Computed values

- a free-standing (11-20) film of 8 cation layers cut from wurtzite (P63mc) ZnO, bare: PBEsol on r²SCAN+rVV10 geometries (remark: not checked against measurements) specific surface energy (mean of both faces) 1.0 J m-2, energy relative to bulk wurtzite (P63mc) 237.8 meV per cation, magnitude of the vacuum-level step across the film 0.01 eV
- ZrO₂:(In,Ta) in the polar Pca2₁ phase, on 6.25% and 6.25% of cation sites respectively, zero external stress, one Zr₂₈In₂Ta₂O₆₄ SQS supercell, one domain, index 1 for the long axis and 3 for the polar axis, pointing along P relative to fluorite: GGA-PBEsol (remark: not checked against measurements) elastic stiffness constant C11 344 GPa, elastic stiffness constant C22 368 GPa, elastic stiffness constant C33 357 GPa, elastic stiffness constant C23 125 GPa, elastic stiffness constant C13 104 GPa, elastic stiffness constant C12 139 GPa
- the gas-phase reaction [AlMe2(SH)]2 → 2 AlMe2(SH): CCSD(T)//PBE0-D3(BJ) (remark: not checked against measurements) reaction enthalpy for dissociation at 298 K 153.9 kJ/mol
- aqueous Si-Ge scission with F⁻ as the etching species (SiH₂(GeH₃)-GeH₃ cluster for SiGe), plus 3 explicit H2O, etchant conc. 1 M, proceeding associatively on a path other than the lowest found: ωB97M-V/C-PCM//B3LYP-D4 (remark: this method missed its lab check; rough, as a constrained structure stands in for a saddle; ωB97M-V's barriers for Ge and SiGe are far above those from measured etch rates) Gibbs free energy barrier at 25 °C (largest rise from the reactants or any preceding minimum) 74.0 kJ/mol
- β-Si₃N₄(0001) with mixed NH₂ (6.0 per nm²) and NH (6.0 per nm²) termination, reaction N-H* + AlCl3 → N-AlCl2* + HCl (first ligand exchange), A = 1.50 nm² per surface cell: transition-state theory on r²SCAN+rVV10 (remark: this method missed its lab check on barriers; the products lie above the transition state; the saddle may be that of another motion) base-10 logarithm of the rate constant (s⁻¹) at 100 °C, with the adsorbed state as the initial state -4.6, base-10 logarithm of the rate constant (s⁻¹) at 200 °C, with the adsorbed state as the initial state -0.8, base-10 logarithm of the rate constant (s⁻¹) at 300 °C, with the adsorbed state as the initial state 1.6, base-10 logarithm of the rate constant (s⁻¹) at 400 °C, with the adsorbed state as the initial state 3.3
- freestanding (011)-oriented monoclinic Hf₀.₅Zr₀.₅O₂ (P21/c) thin film with a thickness of 8 cation layers, Hf/Zr/Hf/Zr plane sequence, 2 O replaced per side per 38 Å² cell, with 2 F for every O removed: r²SCAN+rVV10 (remark: not checked against measurements) surface stress σs parallel to the 5.11 Å side of the cell (+ tensile, − compressive) -1.13 N/m, surface stress τ transverse to the 5.11 Å unit-cell edge (τ > 0 tensile) 0.32 N/m, shear surface stress along the 5.11 Å cell edge (absolute value) 0.75 N/m
- hexagonal Co (space group P6₃/mmc, #194), brittle cleavage along a (0001) sheet of V solutes occupying Co lattice sites, V at the cleaved surface after relaxation, V areal density 4.78 nm⁻², i.e. 1 per 4 in-plane primitive cells, uncharged cell, interlayer spacing 1.98 Å at the cut: GGA-PBEsol Bader charge on V 0.86 e, shortest vanadium-cobalt distance 2.429 angstrom, signed perpendicular distance Δz of V above the outermost atom of the host 0.04 angstrom, local magnetic moment on V 1.21 μB
- gaseous Sn(OtBu)3, name: tris(tert-butoxo)tin: ωB97X-D3(BJ) center-to-ligand Sn-O separation 1.972 angstrom, oxygen–tin–oxygen angle 106 °
- TaF₅(ad) + Al(N(CH₃)₂)2(ad) → TaF₄(ad) + Al(N(CH₃)₂)2F(ad) on Al₃Ta(110) (Al-terminated): harmonic transition-state theory on optB88-vdW//rev-vdW-DF2 (remark: the same calculation in rev-vdW-DF2 missed its lab check on barriers) log10 of the forward rate constant in site⁻¹ s⁻¹ at 200 °C and unit coverages 11.7, log10 of the forward rate constant in site⁻¹ s⁻¹ at 300 °C and unit coverages 11.9, log10 of the forward rate constant in site⁻¹ s⁻¹ at 400 °C and unit coverages 12.0, base-10 logarithm of the per-site reverse rate constant in s⁻¹ at 300 °C and unit coverages 4.0
- bond scission in a free AgCl(N₂) molecule to form AgCl and N₂: r²SCAN-D4//ωB97X-D3(BJ) (remark: not checked against measurements) bond dissociation energy at 0 K 0.69 eV
- gas-phase reaction [Zn(NEtMe)2]2 → 2 Zn(NEtMe)2: ωB97M-V//PBE0-D3(BJ) (remark: not checked against measurements) reaction enthalpy for dissociation at 298 K 164.8 kJ/mol, ΔG (298 K, 1 bar) 97 kJ/mol, ΔG (500 K, 1 bar) 51 kJ/mol, ΔG (700 K, 1 bar) 7 kJ/mol
- non-crystalline In–Ga–Zn oxide with [In]:[Ga]:[Zn] = 3:1:1, Zn atom (bonded to 5 O at 2.03 to 2.15 Å), non-defective cell, melt-quench realization 1: LAK on r²SCAN geometries (remark: such values missed their lab check; a learned potential made the glass) ⁶⁷Zn quadrupole coupling C_Q (eQV_zz/h) 18.7 MHz
- non-crystalline In–Ga–Zn oxide with [In]:[Ga]:[Zn] = 5:1:6, In atom (with a share of the trapped electrons; neighbours O at 2.18, 2.25 and 2.27 Å; nearest metal Zn at 2.56 Å; 3.16 Å from the defect) at an O vacancy holding one H (charge -1; as H on metal; the missing O was bonded to 2 In and 2 Zn; nearest metals Zn at 1.9 Å, In at 2.1 Å, In at 2.1 Å, Zn at 2.5 Å and In at 3.2 Å): r²SCAN (remark: not checked against measurements; a learned potential made the glass; it may ionize in a larger cell; metals trap two of the electrons, and in HSE06 such forms are almost never as stable as charge +1; without the cell's charged background, about 0.2 eV higher per unit of positive charge; with the core hole its sign may differ) In 1s binding energy shift without final-state effects, relative to the In average in the defect-free film 0.25 eV, defect-induced initial-state shift in the In 1s binding energy of the same atom -0.27 eV
- single gas-phase pair of neutral Sn and Pb atoms, screened-to-unscreened ratio of the internuclear potential, for the lowest state found: scalar-relativistic r²SCAN (remark: not checked against measurements) screening function at an interatomic distance of 0.9 Å 0.00855, screening function at an interatomic distance of 1 Å 0.00604, screening function at an interatomic distance of 1.1 Å 0.00424
- amorphous InGaZnO4 of low density (5.53 g/cm³), O atom (bonded to 2 In, 1 Ga and 1 Zn at 1.90 to 2.40 Å), defect-free, quenched sample 1: LAK on r²SCAN geometries (remark: such values missed their lab check; a learned potential made the glass) ¹⁷O quadrupole coupling constant (C_Q) 2.70 MHz
- cubic OsSi (space group Pm3̄m, #221), N at an interstitial site (Nᵢ): LAK + defect scattering theory (remark: not checked against measurements; spin-orbit coupling would change it) dρ_0/dc (c → 0) 18.6 μΩ cm per at.%